Relaxed structures from a DFT study of these cases:
- interstitial P in TiN (Fm-3m); P takes a site of N and pushes that atom out
- a neutral N vacancy in TiN (Fm-3m)
- P trapped at a vacancy of N in TiN (Fm-3m)
- a neutral Ti vacancy in TiN (Fm-3m)
- P trapped at a vacancy of Ti in TiN (Fm-3m)
- P migration by the interstitial mechanism in TiN (Fm-3m); at rest P takes a site of N and pushes that atom out

They can include metastable forms, forms that only their symmetry keeps from distorting, and reference structures, such as a clean host or a free molecule. Many lattices were held, and may come from another functional. Learned potentials proposed many of the starting structures, and made any amorphous part.

A supercell (64 N, 1 P and 64 Ti atoms), relaxed in r2SCAN:
129
Lattice="0 8.4819 8.4819 8.4819 0 8.4819 8.4819 8.4819 0" pbc="T T T"
N 4.262 4.261 2.12
Ti 4.26 6.373 2.129
N 6.363 6.358 2.115
N 8.45 8.442 2.071
Ti 6.36 8.467 2.117
P 2.12 2.039 2.201
N 10.59 8.021 3.759
N 6.369 4.244 4.241
Ti 4.274 4.284 4.242
N 8.479 6.33 4.23
N 4.255 6.385 4.237
Ti 6.376 6.365 4.243
Ti 4.251 8.486 4.234
N 6.416 8.484 4.237
Ti 8.569 8.488 4.236
Ti 12.637 8.486 4.234
Ti 6.363 2.123 4.255
N 4.273 2.168 4.28
N 2.12 4.379 4.258
Ti 6.363 10.607 4.256
N 8.451 10.65 4.28
Ti 2.115 2.402 4.472
N 10.615 8.962 4.701
N 2.121 6.391 6.331
Ti 4.259 6.378 6.343
Ti 8.496 6.377 6.343
Ti 12.709 6.378 6.345
N 4.255 8.484 6.336
Ti 4.259 10.592 6.346
Ti 4.258 2.126 6.386
N 6.36 2.125 6.364
N 8.482 4.238 6.363
Ti 10.602 4.24 6.37
Ti 2.119 4.312 6.4
N 4.248 4.261 6.37
Ti 6.366 4.251 6.369
N 6.374 6.363 6.358
N 10.602 6.371 6.351
Ti 6.382 8.477 6.357
N 8.481 8.492 6.391
N 12.726 8.492 6.392
Ti 14.829 8.478 6.357
N 6.364 10.606 6.364
Ti 8.467 10.61 6.387
N 8.474 12.744 6.37
N 10.604 10.66 6.492
Ti 10.599 8.463 6.574
N 2.121 8.464 8.343
Ti 2.123 6.322 8.41
Ti 4.275 8.48 8.439
Ti 6.35 2.126 8.47
N 8.461 2.12 8.46
Ti 4.26 4.237 8.481
N 6.362 4.241 8.481
Ti 8.467 4.239 8.483
N 10.602 4.25 8.472
N 4.25 6.351 8.459
Ti 6.365 6.352 8.471
N 8.481 6.358 8.483
Ti 10.603 6.352 8.482
N 12.723 6.359 8.484
N 6.368 8.48 8.477
Ti 8.465 8.478 8.511
Ti 12.74 8.479 8.515
N 14.836 8.48 8.478
N 4.262 10.601 8.46
Ti 6.37 10.61 8.471
N 8.482 10.604 8.501
Ti 10.604 10.622 8.512
N 12.722 10.602 8.501
Ti 4.256 12.721 8.483
N 6.361 12.723 8.481
Ti 8.463 12.723 8.485
N 10.603 12.711 8.492
N 8.475 14.834 8.461
N 10.604 8.489 8.575
Ti 2.127 8.25 10.32
N 10.601 14.711 10.544
Ti 6.353 4.25 10.593
N 8.462 4.262 10.603
Ti 10.602 4.363 10.584
N 6.359 6.357 10.597
Ti 8.464 6.375 10.612
N 10.603 6.408 10.608
N 4.272 8.441 10.553
Ti 6.36 8.466 10.597
N 8.478 8.482 10.615
Ti 10.602 8.483 10.598
N 12.726 8.481 10.615
Ti 4.396 10.598 10.607
N 6.415 10.599 10.604
Ti 8.467 10.589 10.612
N 10.602 10.585 10.619
Ti 12.738 10.591 10.614
N 14.79 10.599 10.604
Ti 16.809 10.597 10.606
Ti 6.373 12.733 10.595
N 8.483 12.703 10.601
Ti 10.602 12.691 10.582
N 12.723 12.703 10.6
Ti 8.465 14.818 10.596
Ti 12.738 14.817 10.594
Ti 8.448 4.282 12.724
N 8.468 6.385 12.72
Ti 10.604 6.375 12.724
N 6.308 8.484 12.72
Ti 8.472 8.488 12.717
N 10.602 8.489 12.714
N 8.479 10.589 12.722
Ti 10.603 10.605 12.72
N 12.727 10.588 12.722
N 10.601 12.629 12.714
Ti 8.465 12.689 12.724
Ti 12.74 12.693 12.726
N 14.838 12.727 12.723
Ti 10.606 14.629 12.741
N 12.724 14.813 12.711
Ti 14.823 14.847 12.726
Ti 8.464 6.378 14.826
N 8.469 8.485 14.818
Ti 10.601 8.479 14.829
Ti 8.464 10.593 14.83
N 10.602 10.596 14.795
N 12.724 12.72 14.846
N 14.831 14.846 14.84
Ti 14.84 12.732 14.852
Ti 10.604 10.62 16.841
Ti 8.449 8.48 16.92
Ti 14.839 14.835 16.953

A supercell (64 N, 1 P and 64 Ti atoms), relaxed in r2SCAN:
129
Lattice="0 8.4819 8.4819 8.4819 0 8.4819 8.4819 8.4819 0" pbc="T T T"
N 4.272 4.279 2.116
Ti 6.365 4.259 2.123
N 6.364 6.358 2.12
Ti 8.463 6.357 2.122
N 8.444 8.448 2.119
P 2.172 2.069 2.172
Ti 6.363 2.127 4.239
N 6.369 4.243 4.247
N 4.245 6.371 4.245
N 8.478 6.352 4.247
Ti 10.596 6.362 4.24
N 6.353 8.479 4.243
N 4.266 2.129 4.266
N 2.116 4.279 4.272
Ti 4.257 4.256 4.257
Ti 6.364 6.359 4.255
Ti 4.25 8.47 4.25
Ti 8.467 8.461 4.259
N 10.595 8.457 4.266
N 8.443 10.604 4.272
Ti 10.598 10.604 4.417
N 6.346 2.118 6.346
N 10.607 6.377 6.346
Ti 4.239 2.127 6.363
N 4.247 4.243 6.369
Ti 6.378 4.242 6.378
N 8.489 4.236 6.39
Ti 2.123 4.258 6.365
Ti 8.479 6.346 6.376
N 2.12 6.358 6.364
Ti 4.255 6.359 6.364
N 6.363 6.359 6.363
N 4.244 8.479 6.353
Ti 6.363 8.469 6.363
N 8.479 8.476 6.369
Ti 10.596 8.484 6.361
N 12.716 8.488 6.356
N 6.364 10.602 6.364
Ti 8.463 10.602 6.364
N 10.595 10.611 6.435
N 8.48 12.726 6.372
N 8.318 1.977 8.318
N 10.741 4.404 8.325
N 2.119 8.448 8.444
N 4.272 10.604 8.443
N 6.39 4.236 8.488
Ti 6.376 6.346 8.479
N 8.488 6.331 8.488
Ti 2.122 6.357 8.463
N 4.247 6.352 8.478
Ti 10.602 6.408 8.454
N 12.737 6.385 8.473
Ti 4.259 8.461 8.467
N 6.369 8.476 8.479
Ti 8.48 8.502 8.48
N 10.599 8.496 8.483
Ti 12.713 8.491 8.467
N 14.82 8.469 8.474
Ti 6.365 10.601 8.463
N 8.483 10.607 8.483
Ti 10.606 10.597 8.484
N 12.71 10.607 8.483
Ti 14.801 10.605 8.46
N 6.372 12.726 8.479
Ti 8.487 12.718 8.487
N 10.596 12.721 8.483
Ti 12.7 12.726 8.482
N 8.48 14.831 8.48
Ti 8.578 4.149 8.577
N 9.716 3.001 9.716
Ti 4.24 6.362 10.595
N 6.346 6.377 10.606
Ti 8.455 6.408 10.602
N 10.609 6.433 10.609
Ti 12.747 6.396 10.589
N 4.266 8.457 10.595
Ti 6.362 8.484 10.596
N 8.484 8.496 10.599
Ti 10.609 8.496 10.608
N 12.711 8.492 10.602
Ti 14.807 8.457 10.591
Ti 4.418 10.604 10.598
N 6.435 10.611 10.595
Ti 8.484 10.597 10.605
N 10.595 10.61 10.595
Ti 12.71 10.597 10.608
N 14.771 10.596 10.611
N 8.483 12.721 10.596
Ti 10.606 12.719 10.606
N 12.71 12.721 10.598
Ti 14.801 12.748 10.602
N 10.593 14.769 10.593
Ti 10.602 16.788 10.603
N 8.325 4.404 10.741
Ti 10.672 4.447 10.672
Ti 16.759 10.525 10.673
N 8.473 6.385 12.737
Ti 10.59 6.396 12.747
N 6.356 8.488 12.716
Ti 8.467 8.491 12.713
N 10.603 8.492 12.711
N 8.483 10.607 12.71
Ti 10.608 10.597 12.71
N 12.712 10.602 12.712
Ti 14.809 10.613 12.746
Ti 8.482 12.726 12.7
N 10.598 12.721 12.71
Ti 12.713 12.741 12.713
N 14.822 12.731 12.736
Ti 16.941 12.746 12.738
N 12.716 14.85 12.716
Ti 14.838 14.851 12.731
Ti 12.728 16.958 12.728
N 8.474 8.469 14.82
Ti 10.591 8.457 14.806
Ti 8.46 10.605 14.801
N 10.611 10.595 14.77
Ti 12.746 10.613 14.809
Ti 10.603 12.748 14.801
N 12.736 12.731 14.822
Ti 14.847 12.738 14.847
N 14.84 14.847 14.839
Ti 16.948 14.837 14.85
Ti 12.731 14.851 14.838
Ti 14.837 16.957 14.837
Ti 10.673 10.524 16.759
Ti 12.738 12.746 16.941
Ti 14.85 14.837 16.948
Ti 16.942 16.945 16.941

A supercell (64 N, 1 P and 64 Ti atoms), relaxed in r2SCAN:
129
Lattice="0 8.4819 8.4819 8.4819 0 8.4819 8.4819 8.4819 0" pbc="T T T"
P 2.118 2.658 1.585
Ti 6.339 4.249 2.12
N 4.261 4.323 2.149
N 6.366 6.364 2.122
N 8.471 8.434 2.115
Ti 6.372 8.477 2.115
Ti 8.444 10.55 2.173
N 2.117 1.529 2.712
Ti 6.351 2.126 4.245
N 6.358 4.247 4.243
Ti 4.25 4.253 4.247
N 8.482 6.352 4.244
N 6.377 8.486 4.235
Ti 6.374 10.607 4.246
N 4.252 2.126 4.287
N 2.119 4.287 4.309
N 4.251 6.39 4.25
Ti 6.364 6.37 4.253
Ti 8.509 8.462 4.261
Ti 12.697 8.462 4.261
N 8.469 10.609 4.287
N 10.603 8.364 4.359
Ti 10.601 10.699 4.465
N 4.253 8.468 6.331
Ti 4.261 2.125 6.386
N 6.358 2.119 6.358
N 4.25 4.248 6.38
N 8.484 4.234 6.356
Ti 2.121 4.272 6.391
Ti 6.366 4.25 6.368
N 10.603 6.348 6.374
N 2.121 6.354 6.368
Ti 4.264 6.361 6.356
N 6.367 6.361 6.362
Ti 8.468 6.354 6.367
Ti 10.603 8.44 6.406
Ti 6.363 8.471 6.351
N 8.483 8.477 6.37
N 12.724 8.479 6.371
N 6.368 10.601 6.357
Ti 8.462 10.606 6.385
N 10.603 10.591 6.444
N 8.474 12.73 6.38
N 8.464 2.091 8.4
N 2.123 8.413 8.435
N 4.266 10.572 8.399
Ti 6.384 2.121 8.473
N 6.378 4.235 8.486
Ti 8.493 4.244 8.48
Ti 12.712 4.243 8.48
N 10.602 4.261 8.462
Ti 2.121 6.331 8.451
N 4.249 6.342 8.474
Ti 6.367 6.351 8.471
N 8.484 6.366 8.488
Ti 10.603 6.391 8.458
N 12.721 6.366 8.488
Ti 4.252 8.47 8.467
N 6.36 8.477 8.475
Ti 8.477 8.492 8.482
N 10.604 8.505 8.488
Ti 12.73 8.494 8.484
N 14.847 8.479 8.475
Ti 6.335 10.602 8.47
N 8.47 10.605 8.487
Ti 10.604 10.608 8.48
N 12.736 10.605 8.487
N 6.346 12.719 8.487
Ti 8.463 12.709 8.493
N 10.603 12.714 8.491
Ti 12.742 12.711 8.496
N 8.474 14.825 8.475
Ti 10.607 16.74 10.505
Ti 6.388 4.253 10.603
N 8.458 4.324 10.632
Ti 4.262 6.337 10.599
N 6.356 6.365 10.603
Ti 8.442 6.426 10.611
Ti 12.759 6.421 10.609
N 10.603 6.567 10.585
N 4.254 8.436 10.595
Ti 6.349 8.477 10.598
N 8.468 8.519 10.594
Ti 10.603 8.531 10.572
N 12.737 8.518 10.593
N 6.351 10.61 10.594
Ti 8.461 10.613 10.59
N 10.602 10.625 10.58
Ti 12.744 10.614 10.591
N 14.852 10.611 10.595
N 8.469 12.717 10.599
Ti 10.601 12.724 10.596
N 12.735 12.717 10.599
Ti 8.462 14.819 10.597
N 10.602 14.76 10.613
Ti 4.277 10.549 10.652
Ti 10.586 4.663 10.807
Ti 6.36 6.372 12.733
N 8.47 6.392 12.736
N 6.346 8.488 12.718
Ti 8.465 8.503 12.701
N 10.603 8.517 12.687
Ti 12.741 8.503 12.701
N 8.468 10.612 12.687
Ti 10.601 10.633 12.675
N 12.736 10.611 12.685
Ti 8.475 12.72 12.711
N 10.601 12.717 12.7
Ti 12.729 12.723 12.712
N 14.845 12.729 12.727
Ti 16.954 12.737 12.733
N 12.723 14.835 12.727
Ti 10.6 6.424 12.769
Ti 10.602 14.798 12.765
N 10.602 10.619 14.638
Ti 10.605 8.435 14.781
N 8.473 8.472 14.815
Ti 8.447 10.595 14.785
Ti 12.763 10.594 14.779
Ti 10.603 12.746 14.814
N 12.721 12.716 14.838
N 14.839 14.843 14.843
Ti 16.942 14.848 14.844
Ti 14.842 16.952 14.834
Ti 14.839 12.733 14.853
Ti 12.737 14.838 14.851
Ti 10.624 10.398 16.543
Ti 8.475 8.476 16.952
Ti 14.84 14.836 16.954

A supercell (64 N, 1 P and 64 Ti atoms), relaxed in r2SCAN:
129
Lattice="0 8.4819 8.4819 8.4819 0 8.4819 8.4819 8.4819 0" pbc="T T T"
Ti 2.102 2.103 0.016
Ti 4.245 4.245 0.035
Ti 6.359 6.359 0.02
N 2.064 2.064 2.094
N 6.363 6.363 2.129
N 8.47 8.47 2.107
N 4.154 4.154 2.382
P 3.338 3.339 3.815
N 4.378 1.968 4.157
N 1.967 4.379 4.159
N 8.543 6.34 4.245
Ti 6.505 6.506 4.223
Ti 8.416 8.417 4.229
N 10.604 8.376 4.239
N 6.34 8.543 4.245
N 8.376 10.605 4.239
N 6.555 4.24 4.271
N 4.239 6.555 4.271
Ti 10.331 10.331 4.267
Ti 4.734 4.734 4.547
N 10.586 10.586 6.338
Ti 6.357 0.01 6.359
N 6.377 2.119 6.363
Ti 6.466 4.214 6.448
N 8.533 4.24 6.367
Ti 10.619 4.239 6.396
N 4.301 4.302 6.43
Ti 0.009 6.358 6.359
N 2.118 6.378 6.363
N 6.386 6.386 6.367
Ti 8.504 6.366 6.369
N 10.617 6.353 6.371
Ti 12.726 6.353 6.382
Ti 4.214 6.466 6.448
N 4.24 8.533 6.367
Ti 6.365 8.504 6.369
N 8.479 8.48 6.363
Ti 10.615 8.465 6.373
N 12.726 8.483 6.358
Ti 4.239 10.62 6.396
N 6.353 10.617 6.371
Ti 8.464 10.615 6.373
Ti 12.731 10.602 6.38
Ti 6.353 12.727 6.383
N 8.483 12.726 6.358
Ti 10.603 12.731 6.38
Ti 10.604 10.604 8.448
N 8.474 2.113 8.477
Ti 4.245 4.245 8.464
N 6.363 4.243 8.512
Ti 8.472 4.247 8.472
N 10.601 4.236 8.456
N 4.243 6.363 8.512
Ti 6.374 6.374 8.472
N 8.483 6.37 8.48
Ti 10.601 6.366 8.489
N 12.72 6.357 8.504
N 2.113 8.475 8.477
Ti 4.247 8.472 8.472
N 6.369 8.483 8.48
Ti 8.482 8.482 8.475
N 10.604 8.483 8.479
Ti 12.727 8.473 8.475
N 14.837 8.478 8.481
N 4.236 10.601 8.456
Ti 6.366 10.601 8.489
N 8.483 10.604 8.479
N 12.722 10.603 8.467
Ti 14.842 10.594 8.476
N 6.357 12.72 8.504
Ti 8.473 12.727 8.475
N 10.602 12.723 8.467
N 8.478 14.838 8.481
Ti 10.594 14.842 8.476
Ti 10.449 4.309 10.477
Ti 4.308 10.449 10.477
N 8.422 4.242 10.592
N 6.358 6.358 10.602
Ti 8.473 6.373 10.6
N 10.594 6.385 10.603
Ti 12.711 6.388 10.615
N 4.241 8.422 10.592
Ti 6.372 8.474 10.6
N 8.486 8.486 10.597
Ti 10.603 8.487 10.591
N 12.718 8.495 10.595
Ti 14.832 8.487 10.596
N 6.385 10.594 10.603
Ti 8.487 10.604 10.591
N 10.603 10.603 10.586
Ti 12.71 10.613 10.576
N 14.818 10.603 10.593
Ti 16.93 10.587 10.581
Ti 6.388 12.712 10.615
N 8.494 12.719 10.595
Ti 10.613 12.71 10.576
N 12.72 12.72 10.603
Ti 14.835 12.721 10.599
Ti 8.486 14.832 10.596
N 10.603 14.818 10.593
Ti 12.721 14.836 10.599
Ti 10.587 16.931 10.581
N 8.46 6.383 12.721
Ti 10.551 6.45 12.729
N 6.383 8.46 12.72
Ti 8.482 8.482 12.727
N 10.602 8.521 12.723
Ti 12.721 8.541 12.723
Ti 6.45 10.552 12.729
N 8.52 10.603 12.723
Ti 10.61 10.61 12.711
N 12.715 10.634 12.721
Ti 14.817 10.611 12.724
Ti 8.541 12.721 12.723
N 10.634 12.716 12.721
Ti 12.73 12.73 12.722
N 14.821 12.729 12.731
Ti 16.901 12.765 12.727
Ti 10.61 14.817 12.724
N 12.728 14.822 12.731
Ti 14.844 14.844 12.736
Ti 12.764 16.902 12.727
N 8.482 8.482 14.846
Ti 10.598 8.501 14.85
Ti 8.5 10.599 14.85
N 10.608 10.608 14.845
N 12.728 12.729 14.867
N 14.845 14.846 14.86
Ti 16.949 16.949 16.959

A supercell (63 N, 1 P and 64 Ti atoms), relaxed in r2SCAN:
128
Lattice="0 8.4819 8.4819 8.4819 0 8.4819 8.4819 8.4819 0" pbc="T T T"
P 2.121 2.12 2.121
N 4.263 4.261 2.118
Ti 6.371 4.252 2.12
Ti 8.47 6.35 2.121
Ti 4.252 6.371 2.12
N 6.361 6.361 2.12
Ti 6.35 8.47 2.121
N 8.46 8.46 2.122
Ti 4.244 4.243 4.244
N 6.365 4.241 4.242
N 4.241 6.365 4.242
Ti 6.361 6.362 4.249
N 8.48 6.358 4.242
N 6.358 8.481 4.242
Ti 8.479 8.479 4.243
Ti 8.48 12.725 4.244
N 4.263 2.119 4.262
Ti 6.371 2.119 4.252
N 2.119 4.262 4.262
Ti 2.12 6.372 4.252
Ti 10.602 6.351 4.252
N 10.602 8.46 4.263
Ti 6.35 10.601 4.252
N 8.46 10.602 4.263
Ti 10.603 10.601 4.402
Ti 4.252 2.121 6.372
N 6.361 2.12 6.361
Ti 8.47 2.121 6.351
N 4.241 4.241 6.365
Ti 6.361 4.249 6.361
N 8.481 4.241 6.358
Ti 2.12 4.252 6.372
Ti 10.601 4.252 6.351
N 2.12 6.361 6.361
Ti 4.249 6.36 6.361
N 6.361 6.361 6.361
Ti 8.473 6.36 6.361
N 10.602 6.361 6.362
Ti 2.12 8.47 6.351
N 4.241 8.48 6.358
Ti 6.361 8.473 6.361
N 8.48 8.48 6.364
Ti 10.602 8.47 6.372
N 12.723 8.481 6.365
Ti 4.252 10.602 6.351
N 6.361 10.602 6.361
Ti 8.47 10.603 6.372
N 10.602 10.602 6.424
N 8.481 12.723 6.365
Ti 6.35 2.119 8.471
N 8.46 2.121 8.46
N 6.357 4.241 8.481
Ti 8.479 4.243 8.479
N 10.602 4.262 8.461
Ti 2.12 6.351 8.471
N 4.241 6.357 8.481
Ti 6.361 6.362 8.474
N 8.48 6.363 8.481
Ti 10.602 6.372 8.471
N 12.723 6.364 8.481
N 2.12 8.459 8.461
Ti 4.243 8.478 8.478
N 6.363 8.48 8.481
Ti 8.484 8.484 8.484
N 10.603 8.485 8.486
Ti 12.72 8.484 8.485
N 14.839 8.481 8.481
N 4.263 10.602 8.46
Ti 6.371 10.601 8.471
N 8.485 10.603 8.486
Ti 10.602 10.601 8.477
N 12.718 10.602 8.486
N 6.364 12.723 8.481
Ti 8.484 12.72 8.485
N 10.602 12.718 8.486
Ti 12.719 12.719 8.484
N 8.481 14.839 8.481
Ti 6.35 4.252 10.602
N 8.46 4.262 10.602
Ti 10.603 4.402 10.602
Ti 4.252 6.35 10.602
N 6.361 6.361 10.602
Ti 8.47 6.37 10.603
N 10.602 6.423 10.602
N 4.262 8.459 10.602
Ti 6.371 8.47 10.603
N 8.485 8.485 10.603
Ti 10.602 8.477 10.602
N 12.718 8.486 10.602
Ti 4.402 10.603 10.601
N 6.423 10.602 10.602
Ti 8.477 10.602 10.602
N 10.602 10.602 10.602
Ti 12.727 10.602 10.602
N 14.78 10.602 10.602
Ti 16.801 10.604 10.602
N 8.485 12.718 10.602
Ti 10.602 12.727 10.603
N 12.718 12.718 10.602
N 10.602 14.78 10.602
Ti 10.602 16.802 10.603
N 8.481 6.364 12.724
N 6.364 8.481 12.724
Ti 8.485 8.485 12.721
N 10.602 8.486 12.719
Ti 12.719 8.484 12.72
N 8.485 10.602 12.719
Ti 10.602 10.602 12.727
N 12.718 10.601 12.719
Ti 8.483 12.719 12.72
N 10.601 12.719 12.719
Ti 12.72 12.72 12.721
N 14.841 12.724 12.724
N 12.723 14.841 12.724
Ti 14.843 14.844 12.73
Ti 12.725 16.961 12.726
N 8.481 8.481 14.839
N 10.602 10.602 14.781
N 12.723 12.723 14.841
Ti 14.843 12.731 14.844
Ti 12.731 14.842 14.844
N 14.843 14.843 14.843
Ti 16.955 14.842 14.843
Ti 14.843 16.955 14.843
Ti 10.602 10.601 16.803
Ti 12.726 12.726 16.96
Ti 14.844 14.844 16.956
Ti 16.961 16.961 16.962

A supercell (64 N, 1 P and 63 Ti atoms), relaxed in r2SCAN:
128
Lattice="0 8.4819 8.4819 8.4819 0 8.4819 8.4819 8.4819 0" pbc="T T T"
Ti 6.377 6.377 -0.001
P 0.201 0.202 0.203
N 8.501 8.501 1.94
N 2.122 2.122 2.122
Ti 4.238 2.124 2.125
Ti 2.124 4.239 2.124
N 4.243 4.243 2.122
N 6.362 6.362 2.118
Ti 2.123 2.124 4.239
N 4.243 2.121 4.244
N 2.121 4.243 4.244
Ti 4.246 4.247 4.247
N 6.361 4.24 4.24
Ti 8.478 4.246 4.247
N 4.239 6.361 4.24
Ti 6.366 6.366 4.233
N 8.482 6.369 4.229
Ti 10.597 6.36 4.237
Ti 4.245 8.478 4.247
N 6.368 8.483 4.229
Ti 6.36 10.598 4.237
Ti 8.483 8.483 4.274
N 10.601 8.483 4.251
N 8.482 10.601 4.251
Ti 10.599 8.479 6.343
Ti 8.478 10.599 6.342
N 6.362 2.117 6.362
N 4.239 4.24 6.362
Ti 6.365 4.233 6.367
N 8.482 4.229 6.369
Ti 10.598 4.237 6.36
N 2.117 6.362 6.362
Ti 4.233 6.367 6.366
N 6.355 6.355 6.356
Ti 8.477 6.351 6.351
N 10.603 6.357 6.357
Ti 12.726 6.369 6.368
N 4.228 8.483 6.369
Ti 6.35 8.477 6.352
N 8.475 8.475 6.354
N 12.724 8.482 6.365
Ti 14.859 8.48 6.378
Ti 4.237 10.598 6.36
N 6.356 10.603 6.357
N 10.601 10.602 6.36
Ti 12.725 10.595 6.363
Ti 6.367 12.726 6.369
N 8.481 12.724 6.365
Ti 10.595 12.726 6.364
N 8.5 1.94 8.502
Ti 4.245 4.246 8.478
N 6.368 4.229 8.483
Ti 8.483 4.273 8.483
N 10.601 4.25 8.483
Ti 10.599 6.342 8.479
N 4.229 6.369 8.483
Ti 6.351 6.351 8.478
N 8.475 6.354 8.476
N 12.724 6.365 8.482
N 1.939 8.501 8.502
Ti 4.273 8.483 8.483
N 6.354 8.475 8.476
Ti 8.477 8.478 8.478
N 10.584 8.477 8.477
Ti 12.679 8.48 8.48
N 14.83 8.484 8.485
N 4.25 10.601 8.483
Ti 6.342 10.6 8.479
N 8.476 10.584 8.477
Ti 10.61 10.611 8.481
N 12.709 10.598 8.481
Ti 14.789 10.586 8.481
N 6.364 12.724 8.482
Ti 8.48 12.679 8.48
N 10.598 12.71 8.481
N 8.483 14.83 8.485
Ti 10.585 14.79 8.481
N 8.482 4.25 10.602
Ti 8.478 6.342 10.6
N 6.356 6.357 10.604
N 10.601 6.359 10.602
Ti 12.725 6.363 10.596
N 4.25 8.483 10.602
Ti 6.341 8.479 10.599
N 8.476 8.477 10.585
Ti 10.611 8.48 10.611
N 12.709 8.48 10.599
Ti 14.788 8.48 10.586
N 6.359 10.602 10.602
Ti 8.479 10.611 10.611
N 10.6 10.601 10.601
Ti 12.725 10.6 10.6
N 14.842 10.602 10.603
Ti 6.362 12.726 10.595
N 8.48 12.709 10.599
Ti 10.6 12.726 10.6
N 12.722 12.722 10.602
Ti 14.841 12.719 10.598
Ti 8.48 14.789 10.586
N 10.602 14.842 10.603
Ti 12.719 14.842 10.598
Ti 16.959 10.663 10.663
Ti 10.662 16.959 10.663
Ti 6.368 6.368 12.726
N 8.481 6.365 12.725
Ti 10.594 6.363 12.726
N 6.364 8.482 12.725
Ti 8.48 8.48 12.679
N 10.598 8.48 12.71
Ti 6.363 10.595 12.726
N 8.48 10.598 12.71
Ti 10.599 10.6 12.726
N 12.722 10.602 12.722
N 10.601 12.722 12.722
Ti 12.728 12.728 12.729
N 14.842 12.724 12.724
Ti 16.957 12.725 12.726
N 12.723 14.842 12.724
Ti 12.725 16.957 12.726
N 8.484 8.484 14.83
Ti 10.585 8.481 14.79
Ti 8.48 10.585 14.79
N 10.602 10.602 14.842
N 12.723 12.724 14.843
N 14.843 14.843 14.844
Ti 16.961 14.86 14.859
Ti 10.661 10.662 16.96
Ti 12.725 12.726 16.957
